First-principles data

Calculations on the (100) surface plane of Pb4SnSe5 (C2/m) (12.4 Å film) with r2SCAN+rVV10 yield a calculated band gap of 1.0 eV.